{"formula": "MgPdSn", "sg": "P-62m, No. 189", "xc": "r²SCAN", "share of sunlight that a flat surface absorbs [%]": 35, "plasmonic quality −ε1/ε2 at 633 nm": 0.33, "reflectance at 633 nm [%]": 56, "transmittance of daylight through a film 10 nm thick [%]": 27, "contrast of the reflectance between polarisations at 633 nm [points]": 35, "ratio of the second-greatest to the greatest of the three principal plasma energies": 0.82}
{"formula": "Ni5SiB2", "sg": "I4/mcm, No. 140", "xc": "r²SCAN", "share of sunlight that a flat surface absorbs [%]": 40, "plasmonic quality −ε1/ε2 at 633 nm": 0.20, "reflectance at 633 nm [%]": 57, "transmittance of daylight through a film 10 nm thick [%]": 27, "contrast of the reflectance between polarisations at 633 nm [points]": 2, "ratio of the second-greatest to the greatest of the three principal plasma energies": 1}
{"formula": "Pt2Ge", "sg": "Fm-3m, No. 225", "xc": "r²SCAN", "share of sunlight that a flat surface absorbs [%]": 37, "plasmonic quality −ε1/ε2 at 800 nm": 0.42, "reflectance at 800 nm [%]": 63, "transmittance of daylight through a film 10 nm thick [%]": 26, "contrast of the reflectance between polarisations at 800 nm [points]": 0, "ratio of the second-greatest to the greatest of the three principal plasma energies": 1}
{"formula": "In4Sn", "sg": "P3m1, No. 156", "xc": "r2SCAN+rVV10", "share of sunlight that a flat surface absorbs [%]": 9, "plasmonic quality −ε1/ε2 at 633 nm": 2.86, "reflectance at 633 nm [%]": 91, "transmittance of daylight through a film 10 nm thick [%]": 13, "contrast of the reflectance between polarisations at 633 nm [points]": 1, "mean ε2 of the transitions between bands from 800 to 2500 nm": 91.7}
{"formula": "CsW2O6", "sg": "Fd-3m, No. 227", "xc": "r²SCAN", "share of sunlight that a flat surface absorbs [%]": 81, "plasmonic quality −ε1/ε2 at 633 nm": 0.00, "reflectance at 633 nm [%]": 8, "transmittance of daylight through a film 10 nm thick [%]": 95, "contrast of the reflectance between polarisations at 633 nm [points]": 0, "ratio of the second-greatest to the greatest of the three principal plasma energies": 1}
{"formula": "KIn2C4", "sg": "P6/mmm, No. 191", "xc": "r2SCAN+rVV10", "share of sunlight that a flat surface absorbs [%]": 53, "plasmonic quality −ε1/ε2 at 633 nm": 0.00, "reflectance at 633 nm [%]": 39, "transmittance of daylight through a film 10 nm thick [%]": 37, "contrast of the reflectance between polarisations at 633 nm [points]": 21, "ratio of the second-greatest to the greatest of the three principal plasma energies": 1}
{"formula": "Li2Mg2In", "sg": "R-3m, No. 166", "xc": "r²SCAN", "share of sunlight that a flat surface absorbs [%]": 35, "plasmonic quality −ε1/ε2 at 250 nm": 2.84, "reflectance at 250 nm [%]": 78, "transmittance of daylight through a film 10 nm thick [%]": 11}
{"formula": "LuPdGe", "sg": "P-62m, No. 189", "xc": "r²SCAN", "share of sunlight that a flat surface absorbs [%]": 51, "plasmonic quality −ε1/ε2 at 633 nm": 0.00, "reflectance at 633 nm [%]": 42, "transmittance of daylight through a film 10 nm thick [%]": 36}
{"formula": "ZrSn2", "sg": "Fddd, No. 70", "xc": "r2SCAN+rVV10", "share of sunlight that a flat surface absorbs [%]": 43, "plasmonic quality −ε1/ε2 at 633 nm": 0.00, "reflectance at 633 nm [%]": 52, "transmittance of daylight through a film 10 nm thick [%]": 20, "contrast of the reflectance between polarisations at 633 nm [points]": 9}
{"formula": "LiSrBi2Br", "sg": "I4/mmm, No. 139", "xc": "r2SCAN+rVV10", "share of sunlight that a flat surface absorbs [%]": 34, "plasmonic quality −ε1/ε2 at 633 nm": 5.79, "reflectance at 633 nm [%]": 70, "transmittance of daylight through a film 10 nm thick [%]": 81, "contrast of the reflectance between polarisations at 633 nm [points]": 74}
{"formula": "RaZnSbP", "sg": "P4/nmm, No. 129", "xc": "r2SCAN+rVV10", "share of sunlight that a flat surface absorbs [%]": 53, "plasmonic quality −ε1/ε2 at 633 nm": 0.00, "reflectance at 633 nm [%]": 35}
{"formula": "full-Heusler LuPd2Sn", "xc": "r²SCAN", "share of sunlight that a flat surface absorbs [%]": 43, "plasmonic quality −ε1/ε2 at 633 nm": 0.46, "reflectance at 633 nm [%]": 62, "transmittance of daylight through a film 10 nm thick [%]": 34}
{"formula": "Lu3N2", "sg": "R-3m, No. 166", "xc": "r²SCAN", "share of sunlight that a flat surface absorbs [%]": 62, "plasmonic quality −ε1/ε2 at 633 nm": 0.00, "reflectance at 633 nm [%]": 35, "transmittance of daylight through a film 10 nm thick [%]": 58}
{"formula": "Ca2ThS3", "sg": "C2/m, No. 12", "xc": "r²SCAN", "share of sunlight that a flat surface absorbs [%]": 54, "transmittance of daylight through a film 200 nm thick [%]": 5}
{"formula": "Na11Li2Bi", "sg": "P4/mmm, No. 123", "xc": "r²SCAN", "share of sunlight that a flat surface absorbs [%]": 12, "plasmonic quality −ε1/ε2 at 555 nm": 3.27, "reflectance at 555 nm [%]": 82, "transmittance of daylight through a film 10 nm thick [%]": 71, "contrast of the reflectance between polarisations at 555 nm [points]": 3, "ratio of the second-greatest to the greatest of the three principal plasma energies": 1}
{"formula": "Mg2Pt2Sn", "sg": "P-3m1, No. 164", "xc": "r²SCAN", "share of sunlight that a flat surface absorbs [%]": 37, "plasmonic quality −ε1/ε2 at 633 nm": 0.36, "reflectance at 633 nm [%]": 60, "transmittance of daylight through a film 10 nm thick [%]": 41, "contrast of the reflectance between polarisations at 633 nm [points]": 27, "ratio of the second-greatest to the greatest of the three principal plasma energies": 1}
{"formula": "KPt2P2", "sg": "I4/mmm, No. 139", "xc": "r²SCAN", "share of sunlight that a flat surface absorbs [%]": 50, "plasmonic quality −ε1/ε2 at 633 nm": 0.00, "reflectance at 633 nm [%]": 31, "share of daylight that a film 10 nm thick passes [%]": 56}
{"formula": "Heusler Cu2HfAl", "sg": "Fm-3m, No. 225", "xc": "r²SCAN", "share of sunlight that a flat surface absorbs [%]": 47, "plasmonic quality −ε1/ε2 at 800 nm": 0.00, "reflectance at 800 nm [%]": 52, "transmittance of daylight through a film 10 nm thick [%]": 32}
{"formula": "Lu3B2N4", "sg": "Immm, No. 71", "xc": "r²SCAN", "share of sunlight that a flat surface absorbs [%]": 68, "plasmonic quality −ε1/ε2 at 633 nm": 0.00, "reflectance at 633 nm [%]": 15, "transmittance of daylight through a film 10 nm thick [%]": 79}
{"formula": "ThTe5", "sg": "Cmcm, No. 63", "xc": "r2SCAN+rVV10", "share of sunlight that a flat surface absorbs [%]": 39, "plasmonic quality −ε1/ε2 at 633 nm": 0.77, "reflectance at 633 nm [%]": 62}
{"formula": "CaZn2Al3", "sg": "P6/mmm", "xc": "r²SCAN", "share of sunlight that a flat surface absorbs [%]": 28, "plasmonic quality −ε1/ε2 at 300 nm": 1.28, "reflectance at 300 nm [%]": 70, "transmittance of daylight through a film 10 nm thick [%]": 16, "contrast of the reflectance between polarisations at 300 nm [points]": 6, "ratio of the second-greatest to the greatest of the three principal plasma energies": 0.99}
{"formula": "ZrCu2Zn", "sg": "Fm-3m, No. 225", "xc": "r²SCAN", "share of sunlight that a flat surface absorbs [%]": 47, "plasmonic quality −ε1/ε2 at 633 nm": 0.21, "reflectance at 633 nm [%]": 50, "share of daylight that a film 10 nm thick passes [%]": 41}
{"formula": "ThTe3", "sg": "Cmcm", "xc": "r2SCAN+rVV10", "share of sunlight that a flat surface absorbs [%]": 51, "plasmonic quality −ε1/ε2 at 633 nm": 0.00, "reflectance at 633 nm [%]": 36}
{"formula": "Hf2NBr2", "sg": "P-3m1, No. 164", "xc": "r2SCAN+rVV10", "share of sunlight that a flat surface absorbs [%]": 54, "plasmonic quality −ε1/ε2 at 633 nm": 0.00, "reflectance at 633 nm [%]": 43, "contrast of the reflectance between polarisations at 633 nm [points]": 18}
{"formula": "PdAu3Zn4", "sg": "Im-3m, No. 229", "xc": "r²SCAN", "share of sunlight that a flat surface absorbs [%]": 19, "plasmonic quality −ε1/ε2 at 633 nm": 3.24, "reflectance at 633 nm [%]": 86, "transmittance of daylight through a film 10 nm thick [%]": 48}
{"formula": "CaZnIn", "sg": "P63/mmc, No. 194", "xc": "r²SCAN", "share of sunlight that a flat surface absorbs [%]": 36, "plasmonic quality −ε1/ε2 at 633 nm": 0.56, "reflectance at 633 nm [%]": 68, "transmittance of daylight through a film 10 nm thick [%]": 31, "contrast of the reflectance between polarisations at 633 nm [points]": 5, "mean ε2 of the transitions between bands from 800 to 2500 nm": 16.2}
{"formula": "Sc2Sn7", "sg": "Immm, No. 71", "xc": "r²SCAN", "share of sunlight that a flat surface absorbs [%]": 25, "plasmonic quality −ε1/ε2 at 633 nm": 0.70, "reflectance at 633 nm [%]": 72, "transmittance of daylight through a film 10 nm thick [%]": 18, "contrast of the reflectance between polarisations at 633 nm [points]": 3, "ratio of the second-greatest to the greatest of the three principal plasma energies": 0.94}
{"formula": "B2 TiPt", "sg": "Pm-3m", "xc": "r²SCAN", "share of sunlight that a flat surface absorbs [%]": 37, "plasmonic quality −ε1/ε2 at 633 nm": 0.58, "reflectance at 633 nm [%]": 48, "transmittance of daylight through a film 10 nm thick [%]": 54}
{"formula": "PdAsSe", "sg": "P213, No. 198", "xc": "r²SCAN", "share of sunlight that a flat surface absorbs [%]": 48, "transmittance of daylight through a film 200 nm thick [%]": 0.0, "reflectance at 633 nm [%]": 46, "plasmonic quality −ε1/ε2 at 633 nm": 0.00, "contrast of the reflectance between polarisations at 633 nm [points]": 0}
{"formula": "Pt3Ga7", "sg": "Im-3m, No. 229", "xc": "r²SCAN", "share of sunlight that a flat surface absorbs [%]": 41, "plasmonic quality −ε1/ε2 at 633 nm": 0.03, "reflectance at 633 nm [%]": 56, "transmittance of daylight through a film 10 nm thick [%]": 21, "contrast of the reflectance between polarisations at 633 nm [points]": 0, "ratio of the second-greatest to the greatest of the three principal plasma energies": 1}
{"formula": "AlB2-type zirconium boride", "xc": "r²SCAN", "share of sunlight that a flat surface absorbs [%]": 45, "plasmonic quality −ε1/ε2 at 633 nm": 0.00, "reflectance at 633 nm [%]": 53, "transmittance of daylight through a film 10 nm thick [%]": 21}
{"formula": "NaBaAg", "sg": "P-6m2, No. 187", "xc": "r²SCAN", "share of sunlight that a flat surface absorbs [%]": 35, "plasmonic quality −ε1/ε2 at 633 nm": 1.62, "reflectance at 633 nm [%]": 73, "share of daylight that a film 10 nm thick passes [%]": 63}